First-principles data

Formula; Space group; Case; Functional; Remark; Result
CH3CH2I adsorbed on Ir(111) precovered with 1.9 (EtCp) per nm²; -; 1.61 nm² cell; RPBE//rev-vdW-DF2; the same calculation in rev-vdW-DF2 missed its lab check on clean surfaces; adsorbate binding energy (negative = attractive) -0.07 eV
the aqueous cleavage of the In-P bond of In(OH)2(H2O)-PH2 (a cluster model of InP) by water; -; 4 further explicit waters, in pure water, hydrolysis; ωB97M-V/C-PCM//B3LYP-D4; "this method missed its lab check; includes the metal's uptake of water; the metal may hold too few waters"; "ΔG of the reactant complex vs. separated reactants (25 °C) -23.7 kJ mol⁻¹; ΔG(separated reactants → intermediate) at 25 °C (bond intact, no new groups on the metal other than aqua ligands) 14.9 kJ mol⁻¹"
Cp adlayer on aluminum-terminated NiAl(100); -; slab cell with a surface area of 1.49 nm²; rev-vdW-DF2; -; "work function Φ at 4.7 nm⁻² 3.83 eV; mean Bader partial charge summed over each adsorbate, at 4.7 adsorbates per square nanometer -1.12 e"
aqueous cleavage of the In-O bond of In(OH)2(H2O)-OZn(OH)(H2O)2 (a cluster model of an oxide of In, Ga, Zn or Sn, such as IGZO or ITO) by oxalic acid; -; pathway with the entering group first bound to the metal, at 1 M etchant with 3 more explicit waters; LC-ωPBE-D3(BJ)/SMD//B3LYP-D4; "this method missed its lab check; includes the metal's uptake of water; the metal may hold too few waters; forms with a further bridge, which can be much lower, were left out"; "relative Gibbs energy of TS1 (In-O formation, 25 °C, separated reactants taken as zero) -57.2 kJ mol⁻¹; G(first intermediate) − G(separated reactants) at 25 °C (intermediate with the bond intact and a new non-water group on the metal) -82.5 kJ mol⁻¹; Gibbs energy at 25 °C of the second transition state, where the indium–oxygen bond forms, referenced to infinitely separated reactants -80.0 kJ mol⁻¹; ΔG of the second intermediate vs. separated reactants (bond intact, new ligand other than H2O on the metal, 25 °C) -110.2 kJ mol⁻¹; Gibbs free energy change from the isolated reactants to the third transition state (coupled In-O cleavage and H transfer) at 25 °C -63.2 kJ mol⁻¹"
zinc blende GaAs; F4̄3m; complex formed by a silicon-on-arsenic substitution and a vacant gallium site, total magnetic moment 0 μB for q = 0 and 1 μB for q = -1; DD-r2SCAN; "it has rearranged away from the named sites; the same atoms are lower as another defect; one charge is never the lowest (negative U); such values missed their lab check"; "vertical optical emission energy, conduction band to defect, charge 0 before capture 0.16 eV; Franck-Condon photoionization energy for hole release from charge 0 1.19 eV"
a free-standing (100) film of 4 cation layers cut from antipolar orthorhombic (Pbca) ZrO2; -; indexed on a 10.1 × 5.3 × 5.1 Å cell, bare; one-shot HSE06 on r2SCAN+rVV10 orbitals and geometries; "not checked against measurements; it may have no barrier to the lower form; only metastable"; "E_surf (mean of both faces) 1.75 J m⁻²; E_rel (reference: bulk monoclinic P21/c) 784.4 meV per cation"
clean (1̄11)-oriented monoclinic HfO₂ surface; -; "F atom (bonded to Cl, and to Hf of the surface; F-Cl 1.85 Å, F-surface Hf 2.29 Å) of intact adsorbed ClF3, adsorbate coverage of 0.76 per nm²"; r2SCAN+rVV10; at best metastable, as a reacted form is lower; perpendicular height above the outermost heavy atom of the adsorbate-free substrate 1.2 Å
6-fold site of α-AlF₃(011̄2); -; ligand transfer F* + HBr → Br* + HF, which hands Br to a top Al atom (originally bonded to 6 F), 1.92 nm² slab cell; RPBE//r2SCAN+rVV10; "r2SCAN+rVV10 missed its lab check on barriers; a higher saddle may lie on the way; a lower path may exist"; "intrinsic barrier from the adsorbed state 1.08 eV; transition-state energy relative to the separated reactants 0.83 eV; barrier for the reverse step, starting from the adsorbed products 1.18 eV; effective activation energy Ea,eff (largest uphill climb from any state to a later one, desorption included) 1.08 eV"
ordered Hf₀.₅Zr₀.₅O₂; Pc; complex formed by a nitrogen-on-oxygen substitution and a nitrogen-on-oxygen substitution, polar orthorhombic phase, Hf and Zr in alternate (001) planes, charge +1, spin 1/2, on the O site with 1 Hf and 2 Zr at a mean 2.11 Å and the O site with 1 Hf and 2 Zr at a mean 2.11 Å, about C1 symmetry, nucleus: Hf with 6 O at 2.04 to 2.25 Å and 1 N at 2.34 Å, 3.18 Å from the atom with the most spin; PBEsol on HSE06 geometries; the isotropic part lacks core polarization; "Hf-177 isotropic HFCC 81.8 MHz; ¹⁷⁷Hf dipolar HFC A_dip (A∥ = A_iso + 2A_dip) 5.88 MHz"
Ni₄₈Al₁₂O₄₀ in the amorphous state; -; quenched melt, initial moments set parallel; LDA on PBEsol geometries; "its elements have begun to separate, so it may depend on the cell's size; a learned potential made the glass"; total DOS per atom at the Fermi energy 0.86 states/(eV atom)
BN; -; primary knock-on nitrogen atom, hexagonal BN structure, bonded to 3 B, 192-atom cell at 0 K, at r2SCAN+rVV10's lattice, kicked about 3° off [0001], 88° from pointing at a bonded neighbour, on a line that passes 0.2 Å from the B atom 3.2 Å ahead, one trajectory after a recoil of 32.6 eV; DFT (r2SCAN); not checked against measurements; stored energy E_stored of the displacement damage after structural relaxation 10.12 eV
initial complex formed between Ga(C₂H₅)(NH₂)₂ and NH₃ in the gas phase before protolytic cleavage to Ga(NH₂)₃ and C₂H₆; -; singlet spin state; ωB97M-V//ωB97X-D3(BJ); not checked against measurements; relative enthalpy at 298 K (vs. separated reactants) -56.4 kJ mol⁻¹
a Si dangling bond (backed by three Si) near the interface of HfSiO4 on Si(001); -; 0.5 Å into the Si from interface 2, the lower (001) face of Si against HfSiO4, total charge 0, reaction: Si-H + H2O → Si-OH + H2; HISS; "one path at one site in one model; an end point may not be fully relaxed; not checked against measurements"; "E_rel of the initial state (ref. charge-neutral passivated site alone and free H₂O) 0.03 eV; TS energy vs. isolated neutral passivated site + H₂O(g) 1.47 eV; final-state energy relative to the isolated neutral passivated site and gas-phase H₂O -0.39 eV"
bare Ni(111) substrate; -; ordered monolayer of the phosphonic acid C12H11O3P (R-PO(OH)2 → RPO3H* + ½ H2, R = biphenyl-4-yl), Γ = 4.81 molecules nm⁻², 2/cell; optB88-vdW on rev-vdW-DF2 geometries; not checked against measurements; energy change per molecule on reaction of the gas with the uncoated surface (negative if energy is released) -2.48 eV
amorphous multicomponent oxide with In, Ga and Zn cations in a mole ratio of 1:3:6; -; "Zn atom (bonded to 4 O; 2.65 Å from the defect) at interstitial H (charge +1; as a hydroxyl; nearest metals Zn at 2.3 Å, Zn at 2.4 Å, Zn at 2.5 Å, Zn at 2.6 Å and In at 2.8 Å)"; LAK on r2SCAN geometries; "such values missed their lab check; a learned potential made the glass; includes a lasting rearrangement of the glass"; QCC C_Q for Zn-67 18.8 MHz
in-plane In diffusion along the coincidence interface between Cu(111) and Si-terminated 3C-SiC(111); -; commensurate 13:9 interface supercell, rotated 13.9°, SiC strained -1.4%/-1.4%; RPBE; "the same calculation in r2SCAN missed its lab check; an idealized interface"; "activation enthalpy of diffusion in the [1̄01] direction, including any defect formation enthalpy 1.33 eV; activation enthalpy of diffusion in the [12̄1] direction, including any defect formation enthalpy 1.33 eV; activation energy in the easiest direction minus the bulk value -0.14 eV; difference between grain-boundary and bulk activation energies plus segregation energy (lowest-barrier direction) -0.28 eV"